Simulation summary

Q: What does GGA-PBEsol give for K₂Mg₂PSb [P3m1] (remark: doubtful: the gap is so narrow that the bands may be crossed or inverted)?
A: The calculated bandgap is 0.04 eV.

Task: estimate the GW (G0W0 from LDA) result for TiSiO₄ [Cmmm] (+1.6% biaxial strain in the (001) plane).
Answer: calculated bandgap 2.79 eV

Task: estimate the WC result for TiO2 [P42/mnm] (on the lattice of HfO2).
Answer: calculated bandgap 1.55 eV
When unstrained TiO2 (rutile, P42/mnm) is measured, the band gap is 3.03 eV (direct forbidden).

Task: estimate the PBE0 result for PbGeSSe [Pm] (-2.4% biaxial strain in the (001) plane).
Answer: calculated bandgap 1.46 eV